Simulation summary

Task: estimate the rev-vdW-DF2 result for SiH3OC(CH3)(CHC(CH3)(O))* → SiH2OC(CH3)(CHC(CH3)(O))* + H* on Ni(111) (remark: this method missed its lab check; a lower, chelated state may have been missed; it probably has a faster way to split; no saddle was found on the path; further bonds break past the saddle).
Answer: energy barrier of the proposed pathway from the adsorbed reactant 0.01 eV

Q: What does optB88-vdW//rev-vdW-DF2 give for the reaction Ta((CH3)3CN)N* → TaN* + (CH3)3CN* on N-terminated ε-TaN(10-11) (remark: the same calculation in rev-vdW-DF2 missed its lab check; no saddle, and the path may rise further)?
A: The energy barrier of the proposed pathway from the adsorbed reactant is 1.16 eV.

Q: What does rev-vdW-DF2 give for the reaction SiFN(CH3)2* → N(CH3)2* + SiF* on Si-terminated hexagonal MoSi2(10-11) (remark: this method missed its lab check; no saddle was found on the path)?
A: The energy barrier of the proposed pathway from the adsorbed reactant is 0.55 eV.

Q: What does RPBE//rev-vdW-DF2 give for the reaction SiHCl2(a) → SiHCl(a) + Cl(a) on PtSi(011), Si termination, b < a < c axis convention (remark: no saddle was found on the path)?
A: The energy barrier of the proposed pathway from the adsorbed reactant is 0.57 eV.

Task: estimate the r²SCAN+rVV10//rev-vdW-DF2 result for the reaction Ru(cyclo[C(CHCH3)CHCHCHCH])(EtCp)* → Ru(EtCp)* + cyclo[C(CHCH3)CHCHCHCH]* on Ru(10-11) (remark: the same calculation in rev-vdW-DF2 missed its lab check; close to its periodic image, so may depend on the cell's size; no saddle, and the path may rise further).
Answer: energy barrier of the proposed pathway from the adsorbed reactant 1.30 eV

Q: What does r²SCAN+rVV10//rev-vdW-DF2 give for the reaction MoHCp2* → MoH(Cp)* + (Cp)* on Mo/N-terminated β-Mo2N(001) (remark: the same calculation in rev-vdW-DF2 missed its lab check; no saddle, as the path falls straight to the products; the top lies below the separated reactants or products)?
A: The energy barrier of the proposed pathway from the adsorbed reactant is -0.03 eV.

Q: What does optB88-vdW//rev-vdW-DF2 give for the elementary step Al(acac)(CH3CH(CH2)CH3)2* → Al(CH3CH(CH2)CH3)2* + acac* over IrAl(110) with mixed Al/Ir termination (acac: acetylacetonate) (remark: the same calculation in rev-vdW-DF2 missed its lab check; an earlier saddle may be higher; no saddle, and the path may rise further)?
A: The energy barrier of the proposed pathway from the adsorbed reactant is 0.49 eV and the maximum energy along the proposed reaction path, relative to the gas-phase reactant is -1.49 eV.

Q: What does optB88-vdW//rev-vdW-DF2 give for the reaction Ti(CH3)Cp2* → TiCp2* + CH3* on Si-terminated C54-TiSi2(111) (remark: the same calculation in rev-vdW-DF2 missed its lab check; no saddle, as the path falls straight to the products)?
A: The energy barrier of the proposed pathway from the adsorbed reactant is 0.33 eV.

Task: estimate the rev-vdW-DF2 result for the reaction Co(tmeda)Cl2* → CoCl2* + tmeda* on Co/Si-terminated CoSi(100) (tmeda: tetramethylethylenediamine) (remark: this method missed its lab check; no saddle, and the path may rise further).
Answer: energy barrier of the proposed pathway from the adsorbed reactant 0.11 eV and maximum energy along the proposed reaction path, relative to the gas-phase reactant -3.61 eV

Q: What does r²SCAN+rVV10//rev-vdW-DF2 give for RhF2* → RhF* + F* on Rh(111) (remark: the same calculation in rev-vdW-DF2 missed its lab check; no saddle, as the path falls straight to the products; the slab's lower magnetic state isn't used)?
A: The energy barrier of the proposed pathway from the adsorbed reactant is 0.61 eV.

Q: What does rev-vdW-DF2 give for the reaction Ru(Me-amd)(CO)2* → Ru(CO)2* + Me-amd* on Al-terminated RuAl(100) (Me-amd: N,N'-dimethylacetamidinate) (remark: this method missed its lab check; no saddle, as the path falls straight to the products)?
A: The energy barrier of the proposed pathway from the adsorbed reactant is 0.02 eV.

Task: estimate the optB88-vdW//rev-vdW-DF2 result for the surface reaction Al(C2H5)3_ads → Al(C2H5)2_ads + C2H5_ads at the Al/Co-terminated (110) surface of CoAl (remark: the same calculation in rev-vdW-DF2 missed its lab check; no saddle, as the path falls straight to the products; the top lies below the separated reactants or products).
Answer: energy barrier of the proposed pathway from the adsorbed reactant -0.03 eV and maximum energy along the proposed reaction path, relative to the gas-phase reactant -1.71 eV

Q: What does rev-vdW-DF2 give for the elementary step *NO → *N + *O on Ir(211) (remark: this method missed its lab check; a much lower path may exist; no saddle was found on the path)?
A: The energy barrier of the proposed pathway from the adsorbed reactant is 1.07 eV.

Task: estimate the optB88-vdW//rev-vdW-DF2 result for Mo–ring bond cleavage in adsorbed Mo(cyclo[CCHCHCHCHCH]) on Mo(111), giving Mo* and cyclo[CCHCHCHCHCH]* (remark: the same calculation in rev-vdW-DF2 missed its lab check; no saddle was found on the path).
Answer: energy barrier of the proposed pathway from the adsorbed reactant 1.16 eV

Q: What does optB88-vdW//rev-vdW-DF2 give for the reaction SiH2CH2CHCH2* → CH2CHCH2* + SiH2* on Si-terminated MnP-type RhSi(011) (axes b < a < c) (remark: the same calculation in rev-vdW-DF2 missed its lab check; no saddle, as the path falls straight to the products)?
A: The energy barrier of the proposed pathway from the adsorbed reactant is 0.33 eV.

Task: estimate the r²SCAN+rVV10//rev-vdW-DF2 result for the reaction W(C2H5)F4* → W(C2H5)F3* + F* on W(110) (remark: the same calculation in rev-vdW-DF2 missed its lab check; no saddle, as the path falls straight to the products).
Answer: energy barrier of the proposed pathway from the adsorbed reactant 0.02 eV